{"formula": "tetragonal Ba4SrO5", "sg": "No. 87", "case": "As(O) (next to 4 Ba and 2 Sr), 1 of 20 replaced", "xc": "TASK", "total magnetic moment per cell [μB]": 0.984, "maximum spin magnetic moment on a single atom [μB]": 0.354}
{"formula": "hexagonal MoNiCu (11-20)", "sg": "No. 187", "case": "film thickness 4.1 Å", "xc": "DFT-LDA", "work function Φ [eV]": 5.32}
{"formula": "monoclinic Ru6CuRhAl16", "sg": "No. 12", "xc": "r2SCAN meta-GGA", "density of states N(E) averaged over approximately EF ± 0.4 eV [states/eV per atom]": 0.223, "mixing enthalpy with respect to Immm Ru3CuAl8 and Immm Ru3RhAl8 [meV atom⁻¹]": -4.752}
{"formula": "hexagonal ZrCu5", "sg": "No. 191", "case": "Mo(Zr), 1 of 6 replaced", "xc": "OFR2", "density of states N(E) averaged over approximately EF ± 0.4 eV [states/eV per atom]": 0.699}